First-principles data

With DFT-r2SCAN, we obtain for the neutral point defect Va(Pd) (site 2 of 5) in VPd12Ag3 [P4/mmm] (32 atoms per supercell) a density of states within about 0.4 eV of the Fermi energy of 0.919 states/eV per atom. Calculations on the (110) ScPd2Pb surface [Fm-3m] (7.0 Å slab) with DFT-r2SCAN yield a density of states within about 0.2 eV of the Fermi energy of 0.485 states/eV per atom. With r2SCAN-L, we obtain for the point defect Pd(Mg) in chalcopyrite MgGeP2 (on 1 of 8 sublattice sites) a substitution energy E_sub of 1.6 eV. Calculations on AgIBr2 [C2/m] with DFT-PBEsol (remark: without LO-TO splitting) yield a highest optical phonon frequency at Γ of 167 cm⁻¹. Calculations on the (110) MgScZnIn surface [F-43m] (12.0 Å slab) with DFT-r2SCAN (remark: doubtful) yield a density of states within about 0.2 eV of the Fermi energy of 0.441 states/eV per atom. Calculations on a neutral Ba interstitial in Ba2ScIrO6 [Fm-3m] (30-atom cell, from the pure elements) with BEEF-vdW (remark: doubtful: it includes the strain energy of another functional's geometry) yield a formation enthalpy of 8.2 eV. With vdW-DF3-opt2, we obtain for the point defect B(C) (site 2 of 3) in Mo4C3Si [Pmm2] (16.7% B doping) a density of states within about 0.4 eV of the Fermi energy of 0.441 states/eV per atom. With DFT-HSE06, we obtain for In3NP2 [I-4m2] a calculated widest DOS gap near the Fermi level EF of 0.327 eV and a calculated occupied-unoccupied gap of 0.327 eV.